Computed values

| Compound | Symmetry | System | Method | Remark | Result |
|---|---|---|---|---|---|
| tantalum cobalt beryllium phosphide Ta₃Co₃BeP₂ | #189 | - | r2SCAN meta-GGA | - | magnetization M 0.00 Bohr magnetons per atom |
| MgCdSiS₄ | #82 | - | r2SCAN+rVV10 | - | ρ 3.13 g/cm^3; decomposition energy (negative if stable) 58 meV per atom; cohesive energy Ec 3.90 eV/atom |
| barium zinc fluoride | #88 | - | r2SCAN meta-GGA | - | ρ 4.64 g/cm^3; decomposition energy (negative if stable) 47 meV per atom; cohesive energy Ec 4.53 eV/atom |
| lithium yttrium telluride LiYTe₂ | #164 | - | r2SCAN+rVV10 | - | magnetization M 0.00 Bohr magnetons per atom |
| Ag₄Zr₂Si₃O₁₂ | #167 | - | r2SCAN meta-GGA | - | calculated bandgap energy 2.18 eV |
| Ga₄SeS₅ | #25 | - | the Wannier-Mott model (on r2SCAN's masses and permittivity) | by the Wannier-Mott model | calculated binding energy of the exciton associated with the optical gap 0.07 eV |
| strontium manganese chloride SrMnCl₄ | #88 | u: 5.7, double counting: following, kelvin: 600 | PBEsol+DMFT at 600 K with U = 5.7 eV | - | spectral weight on magnetic ions normalised to the total at the poorer edge of the DMFT energy gap, assigned 0 if there is no gap or a broad band sets it 51 % |
| (SeCl₃)(SO₃Cl) | #148 | - | a fit to the RPA's screening (on r2SCAN's bands) | - | range-separation parameter 1.23 Å⁻¹ |
| lithium manganese oxide LiMn₄O₈ | #8 | - | r2SCAN+U | - | ΔHf -1.93 eV/atom |
| ilmenite-type zinc metatitanate | #148 | - | r2SCAN+rVV10 | - | V/N 10.2 A^3/atom |
| MnCrTe₂Br | #62 | - | r2SCAN+rVV10 | - | ρ 5.59 g/cm^3; decomposition energy (negative if stable) 46 meV per atom; cohesive energy Ec 3.40 eV/atom |
| Ti₄Re₃Ru intermetallic | #229 | - | DFT (PBE) | - | magnetization M 0.00 Bohr magnetons per atom |
| lithium manganese chromium fluoride LiMnCrF₆ | #150 | - | r2SCAN+U | - | V/N 11.4 A^3/atom |
| bismuth copper cobalt oxide Bi₂CuCoO₆ | #146 | - | r2SCAN+rVV10 | - | ΔHf -1.16 eV/atom |
| Mn4Ni5Sb4 | P-43m | - | r2SCAN meta-GGA | - | magnetization M 1.30 Bohr magnetons per atom |
| Be₄AlC₂N | #164 | - | r2SCAN meta-GGA | - | V/N 7.6 A^3/atom |